According to r2SCAN meta-GGA, zinc zirconium fluoride (Zn2ZrF8) in C2/m has an isochoric specific heat at 298 K of 0.627 J/(g K).
At the r2SCAN+U level, mullite-type Mn2YO5 shows an isochoric specific heat at 298 K of 0.525 J/(g K).
According to r2SCAN+U+rVV10, manganese indium chloride (Mn3In2Cl8) in C2/m has an isochoric specific heat at 298 K of 0.457 J/(g K).
At the r2SCAN meta-GGA level, BiMgO5As in P-1 shows an isochoric specific heat at 298 K of 0.383 J/(g K).
At the r2SCAN+rVV10 level, Ge2SiAs3 in C2/m shows an isochoric specific heat at 298 K of 0.341 J/(g K).
According to r2SCAN+U, Fe4O3F5 in Cmcm has an isochoric specific heat at 298 K of 0.665 J/(g K).
According to r2SCAN meta-GGA, La5InS8 in I-4 has an isochoric specific heat at 298 K of 0.310 J/(g K).
According to r2SCAN meta-GGA, Y2SrSi3O10 in P-1 has an isochoric specific heat at 298 K of 0.537 J/(g K).